Calculated properties

With hybrid DFT (HSE06), we obtain for the (010) facet of orthorhombic LiO3 (lithium ozonide) in Imm2 (9.9 Å thick) a work function of 6.8 eV.
Calculations on monoclinic Cs2PtIClBr2 in Pm with r²SCAN0 yield a calculated band gap of 3.8 eV.
Calculations on PdNiCuIn2 in P3m1 with DFT-PBEsol yield a bulk modulus of 121 GPa.
With HISS, we obtain for the (11-20) facet of trigonal Fe3Co2Ni in P3m1 (4.9 Å thick) (remark: not the ground state) a magnetic moment of 2.4 μB/atom.
Calculations on the (11-20) facet of rhombohedral FrLuSe2 in R-3m (8.2 Å thick) with HSE12s yield a calculated band gap of 2.7 eV.
With rVV10, we obtain for Tl2ZrBr6 in R-3 (remark: without LO-TO splitting) a highest zone-center phonon of 214 cm-1.
With hybrid DFT (HSE06), we obtain for monoclinic NaAuPbSe2 in P2/c a mean distance from Au to its 2 nearest neighbours of 2.420 Å.
Calculations on O-site N (NO) (5-fold site) in hexagonal RbLiCrO4 in P63 (on 1 of 24 sublattice sites) with r²SCAN+rVV10 yield a calculated widest gap near the Fermi level of 2.029 eV.
With DFT (r2SCAN), we obtain for the (100) facet of tetragonal Fe4Co4Ni5 in I4/m (13.4 Å thick) a density of states within about 0.2 eV of the Fermi level of 0.592 states/eV per atom, a spin polarisation near the Fermi level of -49.43 % and a largest spin moment on one atom of 3.329 μB.
Calculations on Au substituting for In in φ-AgIn2 in I4/mcm (1 in 16) with MACE-MPA-0 (machine-learned potential) yield a substitution energy of 0.0 eV.
With DFT (r2SCAN), we obtain for the (101) facet of tetragonal NbNi in P4/mmm (13.2 Å thick) a work function of 4.7 eV.
With DFT-PBEsol, we obtain for the (010) surface of Al5P3As2 in Cm (7.8 Å film) a calculated smallest direct gap of 1.379 eV.